{"compound": "amorphous SiO2 with 4.1 OH per nm²", "system": "reaction O-H* + MoCl5 → O-MoCl4* + HCl at a full inhibitor layer of benzotriazole (bound by benzotriazole + OH* → C6H4N3* + H2O; 2.1 per nm²), 1.45 nm² cell, gas at 10 Pa", "method": "transition-state theory on r2SCAN+rVV10", "remark": "not checked against measurements; one patch of a glass that a learned potential made; the slab has a lower form; with estimated vibrations", "Arrhenius activation energy referenced to the adsorbed state at 400 °C [eV]": 0.94, "log10 of the pre-exponential factor for the reaction from the adsorbed state in s⁻¹ at 400 °C": 13.2, "log k (base 10, k in s⁻¹) for the surface reaction from the adsorbed state at 400 °C": 6.1, "log10 of the back-reaction rate constant in s⁻¹ at 400 °C": 9.9, "lg of the reactive collision probability at the surface at 400 °C": -4.3}
{"compound": "amorphous Al2O3 with 7.2×10¹⁴ OH/cm²", "system": "reaction OH* + OctSH → C8H17S* + H2O (OctSH = 1-octanethiol), supercell area 2.22 nm², p_gas = 10 Pa", "method": "transition-state theory on rev-vdW-DF2//r2SCAN+rVV10", "remark": "this method missed its lab check on sticking probabilities; a lower path may exist; one patch of a glass that a learned potential made; the slab has a lower form", "Arrhenius activation energy referenced to the adsorbed state at 250 °C [eV]": 1.01, "log k (base 10, k in s⁻¹) for the surface reaction from the adsorbed state at 250 °C": 2.4, "log10 of the back-reaction rate constant in s⁻¹ at 250 °C": 12.1, "lg of the reactive collision probability at the surface at 250 °C": -7.0}
{"compound": "amorphous Si3N4, surface groups: 4.3 NH2/nm² + 4.3 NH/nm²", "system": "reaction Ru(dmbd)(CO)3 → Ru(dmbd)(CO)2* + CO (Ru(dmbd)(CO)3 = tricarbonyl(2,3-dimethylbutadiene)ruthenium) at a full inhibitor layer of butanal (bound by butanal → C4H8O*; 0.9 per nm²), supercell area 1.16 nm², p_gas = 10 Pa", "method": "transition-state theory on HSE06-D3(BJ)//r2SCAN+rVV10", "remark": "not checked against measurements; from a constrained structure, not a true saddle; its edge-sharing tetrahedra may be unusually reactive; one patch of a glass that a learned potential made; the constraint may raise the top; the slab has a lower form; the true top may be higher; with estimated vibrations", "Arrhenius activation energy referenced to the adsorbed state at 250 °C [eV]": 1.83, "log k (base 10, k in s⁻¹) for the surface reaction from the adsorbed state at 250 °C": -3.5, "lg of the reactive collision probability at the surface at 250 °C": -14.8}
{"compound": "bare W(110)", "system": "reaction HfCp(NMe2)3 → C11H22HfN3* + H* (by C-H scission; HfCp(NMe2)3 = (cyclopentadienyl)tris(dimethylamido)hafnium) at a full inhibitor layer of butanoic acid (bound by nPrCOOH → C4H7O* + O* + ½ H2; 4.0 per nm²), 1.48 nm² cell, gas at 10 Pa", "method": "transition-state theory on r2SCAN+rVV10", "remark": "not checked against measurements; with estimated vibrations", "Arrhenius activation energy referenced to the adsorbed state at 250 °C [eV]": 0.80, "log10 of the pre-exponential factor for the reaction from the adsorbed state in s⁻¹ at 250 °C": 8.2, "log k (base 10, k in s⁻¹) for the surface reaction from the adsorbed state at 250 °C": 0.5, "lg of the reactive collision probability at the surface at 250 °C": -9.7}
{"compound": "clean Ru(0001) surface", "system": "reaction Ta(NMe2)5 → C10H29N5Ta* + H* (by C-H scission; Ta(NMe2)5 = pentakis(dimethylamido)tantalum), supercell area 1.01 nm², p_gas = 10 Pa", "method": "transition-state theory on rev-vdW-DF2//r2SCAN+rVV10", "remark": "this method missed its lab check on sticking probabilities; with estimated vibrations", "Arrhenius activation energy referenced to the adsorbed state at 250 °C [eV]": 0.11, "log k (base 10, k in s⁻¹) for the surface reaction from the adsorbed state at 250 °C": 12.1, "log10 of the back-reaction rate constant in s⁻¹ at 250 °C": 3.1, "lg of the reactive collision probability at the surface at 250 °C": 0.0}
{"compound": "amorphous HfO2 with 6.7×10¹⁴ OH/cm²", "system": "reaction O-H* + Ru(PhEt)(Et-chd) → O-Ru(PhEt)(Et-chd·H)* (Ru(PhEt)(Et-chd) = (1-ethyl-1,4-cyclohexadiene)(ethylbenzene)ruthenium), supercell area 1.19 nm², p_gas = 10 Pa", "method": "transition-state theory on optB88-vdW//r2SCAN+rVV10", "remark": "r2SCAN+rVV10 missed its lab check on sticking probabilities; a lower path may exist; a structure isn't fully relaxed; crowded by its periodic images; one patch of a glass that a learned potential made", "Arrhenius activation energy referenced to the adsorbed state at 250 °C [eV]": 1.36, "log k (base 10, k in s⁻¹) for the surface reaction from the adsorbed state at 250 °C": -0.9, "log10 of the back-reaction rate constant in s⁻¹ at 250 °C": 5.3, "log10 of the forward turnover frequency in s⁻¹ at 250 °C, neglecting the reverse reaction": -1.9}
{"compound": "clean TiN(100)", "system": "reaction [C2H3O2]* + MoOF4 → F* + [C2H3O2]MoOF3* at a full inhibitor layer of acetic acid (bound by AcOH → C2H3O2* + ½ H2; 5.6 per nm²), supercell area 1.78 nm², p_gas = 10 Pa", "method": "transition-state theory on optB88-vdW//r2SCAN+rVV10", "remark": "not checked against measurements; each molecule is taken to wait as the bound ion; its electronic state is in doubt; the adsorbed precursor is ionized, so this holds only at about one per cell; with estimated vibrations", "Arrhenius activation energy referenced to the adsorbed state at 400 °C [eV]": 0.64, "log k (base 10, k in s⁻¹) for the surface reaction from the adsorbed state at 400 °C": 6.0, "log10 of the forward turnover frequency in s⁻¹ at 400 °C, neglecting the reverse reaction": 2.6}
{"compound": "amorphous TiO2 with 4.1×10¹⁴ OH/cm²", "system": "reaction [C4H9O3P]H* + MoCl5 → [C4H9O3P]MoCl4* + HCl at a full inhibitor layer of butylphosphonic acid (bound by BuPO3H2 + OH* → PC4H10O3* + H2O; 3.4 per nm²), less one molecule per cell,, supercell area 1.46 nm², p_gas = 10 Pa", "method": "transition-state theory on optB88-vdW//r2SCAN+rVV10", "remark": "not checked against measurements; from a constrained structure, not a true saddle; one patch of a glass that a learned potential made; the products lie above the transition state; the reference layer relaxed to a lower form; with estimated vibrations", "Arrhenius activation energy referenced to the adsorbed state at 400 °C [eV]": 0.57, "log k (base 10, k in s⁻¹) for the surface reaction from the adsorbed state at 400 °C": 8.9, "lg of the reactive collision probability at the surface at 400 °C": -0.7}
{"compound": "Cu2O(100) with 5.6 bridging OH per nm² (a model of copper's native oxide), carrying the product of O-H* + RuO4 → O-RuO3(OH)*", "system": "reaction RuO3(OH)* + H2 → (RuO3(OH)·H2)* (with its H-H bond parted), supercell area 1.43 nm², p_gas = 10 Pa", "method": "transition-state theory on optB88-vdW//r2SCAN+rVV10", "remark": "not checked against measurements; the precursor's own reaction is doubtful", "Arrhenius activation energy referenced to the adsorbed state at 250 °C [eV]": 0.45, "log k (base 10, k in s⁻¹) for the surface reaction from the adsorbed state at 250 °C": 6.5, "log10 of the back-reaction rate constant in s⁻¹ at 250 °C": -9.8, "lg of the reactive collision probability at the surface at 250 °C": -6.4}
{"compound": "amorphous Ta2O5 with 4.7×10¹⁴ OH/cm²", "system": "reaction [C2H5O]* + MoCl5 → Cl* + [C2H5O]MoCl4 at a full inhibitor layer of ethanol (bound by EtOH + OH* → C2H5O* + H2O; 4.7 per nm²), supercell area 1.27 nm², p_gas = 10 Pa", "method": "transition-state theory on r2SCAN+rVV10", "remark": "not checked against measurements; a higher saddle may lie on the way; from a constrained structure, not a true saddle; one patch of a glass that a learned potential made; the products lie above the transition state; the slab has a lower form; the top may be a constrained point on the way into the layer; with estimated vibrations", "Arrhenius activation energy referenced to the adsorbed state at 400 °C [eV]": 0.20, "log10 of the pre-exponential factor for the reaction from the adsorbed state in s⁻¹ at 400 °C": 12.2, "log k (base 10, k in s⁻¹) for the surface reaction from the adsorbed state at 400 °C": 10.7, "lg of the reactive collision probability at the surface at 400 °C": -2.8}
{"compound": "clean Cu(111) surface", "system": "reaction HfCp(NMe2)3 → C11H22HfN3* + H* (by C-H scission; HfCp(NMe2)3 = (cyclopentadienyl)tris(dimethylamido)hafnium) at a full inhibitor layer of HCOOH (bound by HCOOH → CHO2* + ½ H2; 6.7 per nm²), less one molecule per cell,, supercell area 1.48 nm², p_gas = 10 Pa", "method": "transition-state theory on r2SCAN+rVV10", "remark": "not checked against measurements; with estimated vibrations", "Arrhenius activation energy referenced to the adsorbed state at 250 °C [eV]": 0.37, "log10 of the pre-exponential factor for the reaction from the adsorbed state in s⁻¹ at 250 °C": 13.1, "log k (base 10, k in s⁻¹) for the surface reaction from the adsorbed state at 250 °C": 9.5, "log10 of the back-reaction rate constant in s⁻¹ at 250 °C": 8.1, "lg of the reactive collision probability at the surface at 250 °C": -0.4}
{"compound": "bare Mo(110)", "system": "reaction Mo(MeCp)(CO)2(NO) → O* + C8H7MoNO2* (Mo(MeCp)(CO)2(NO) = dicarbonyl(methylcyclopentadienyl)(nitrosyl)molybdenum) at a full inhibitor layer of butanethiol (bound by BuSH → C4H9S* + ½ H2; 5.9 per nm²), 1.54 nm² cell, gas at 10 Pa", "method": "transition-state theory on r2SCAN+rVV10", "remark": "not checked against measurements; from a constrained structure, not a true saddle; the top may be a constrained point on the way into the layer; with estimated vibrations", "Arrhenius activation energy referenced to the adsorbed state at 250 °C [eV]": 3.71, "log10 of the pre-exponential factor for the reaction from the adsorbed state in s⁻¹ at 250 °C": 10.0, "log k (base 10, k in s⁻¹) for the surface reaction from the adsorbed state at 250 °C": -25.7, "lg of the reactive collision probability at the surface at 250 °C": -40.3}